Simulation summary

GGA-PBEsol gives MgTiN2 (P3m1, no. 156) a C33 of 409.0 GPa, a C44 of 1.77 GPa and a Poisson's ratio from the Hill-averaged bulk and shear moduli of 0.417.
rev-vdW-DF2 gives LaClAt2 (R3m, no. 160) an average volume per atom of 39.0 Å³/atom.
LAK gives ScPt5Sb (P4/mmm) a density of electronic states g(E) within roughly 0.2 eV on either side of the Fermi level of 0.161 states/eV per atom.
GGA-PBEsol gives MnPt2Ni3 (Pmmm, no. 47) (at p = 4 GPa) a longest Ni bond length in the first coordination shell of 2.708 Å and a volumetric change of -1.925 %.
PET-OMat-S+D3(BJ) (machine-learned potential) gives SbNO2F6 (Cmmm, no. 65) an average volume per atom of 14.3 Å³/atom.
r²SCAN predicts that Cu9In2Ge (P4/mmm, no. 123) has an a of 3.769 Å, a c of 11.25 Å, a volumetric mass density of 9.082 g/cc, an average distance from each atom to its closest neighbor of 2.617 Å, a shortest In–neighbor distance in the first coordination shell of 2.666 Å and a longest In bond length in the first coordination shell of 2.717 Å.
WC predicts that Ta3Ti2W3 (Immm, no. 71) has a density of electronic states g(E) within roughly 0.2 eV on either side of the Fermi level of 1.083 states/eV per atom.
AM05 predicts that Al2TeSe2 (P1) has a theoretical Eg^dir of 2.191 eV.
HSE predicts that vacancy-ordered double perovskite Rb2SeBr6 (Fm-3m, no. 225) (at p = 4 GPa) has an electron effective mass of 0.27 m0.
GGA-PBEsol predicts that Au3InSb2 (Cmcm) (+2% uniaxial strain along [100]) has an average volume per atom of 22.8 Å³/atom.
PET-OMat-S+D3(BJ) (machine-learned potential) gives C8H18N2O4 (C2/m, no. 12) (at p = 6 GPa) a lowest ω_opt(Γ) (< 0 if imaginary) of -72.86 cm^-1.
BEEF-vdW predicts that YNi2In (P6_3/mmc, no. 194) has a formation energy per atom of -0.40 eV per atom.
vdW-DF-C09 predicts that CaHgGe (Pnma, no. 62) (remark: doubtful: it includes the strain energy of another functional's geometry) has a formation energy per atom of -0.68 eV per atom.
PET-OMat-S (machine-learned potential) gives KReBr6 (R-3, no. 148) (remark: without LO-TO splitting) a highest-frequency Γ mode without LO–TO splitting of 216 cm^-1.
MACE-MPA-0 (machine-learned potential) predicts that Hg3Pb2S2Te3 (Cm) has an average volume per atom of 35.6 Å³/atom.
PET-OMat-S (machine-learned potential) gives RuZrNbN2 (R3m, no. 160) an average volume per atom of 12.6 Å³/atom.
GGA-PBEsol predicts that Ag2Cu4Pt (Imm2, no. 44) (uniaxially strained by +2.4% along [100]) has an average volume per atom of 13.5 Å³/atom.
r²SCAN gives Co2PtPd (P4/mmm, no. 123) (in the ferromagnetic phase) an average volume per atom of 13.3 Å³/atom.
rev-vdW-DF2 gives HgTcF6 (C2/m, no. 12) (remark: doubtful: two programs disagree under rev-vdW-DF2) an average volume per atom of 15.4 Å³/atom.
GGA-PBEsol predicts that Li2Ba7Sn2P12O40 (P-1, no. 2) (remark: doubtful) has a mh* (harmonic average over directions) of 5.067 m0.
r²SCAN predicts that SiGe (P3m1) has an electron effective mass of 0.27 m0.
r²SCAN predicts that Mg6GeO8 (Fm-3m, no. 225) ((001) in-plane biaxial strain of +1.6%) has an average volume per atom of 10.0 Å³/atom.
r²SCAN predicts that rock-salt YS (Fm-3m) has a density of electronic states g(E) within roughly 0.2 eV on either side of the Fermi level of 0.436 states/eV per atom and an avg. Fermi velocity vF of 9.145 10⁵ m/s.
MACE-MPA-0 (machine-learned potential) gives TaCoIrAl5 (P1, no. 1) (remark: doubtful: it relaxed to a cell whose proportions differ from the given one's by over 8%) a Hill shear modulus of 47.54 GPa, a Young's modulus (Voigt–Reuss–Hill average) of 129.1 GPa, a highest zone-center phonon frequency of the computed cell of 368.5 cm^-1, a ΔE relative to the Pmm2 configuration of 11.49 meV/atom, a Poisson's ratio from the Hill-averaged bulk and shear moduli of 0.358 and an isotropic aggregate VP of 5.145 km/s.